DFT results

* SnSiC2 (R3m): PBEsol electron effective mass 0.31 mₑ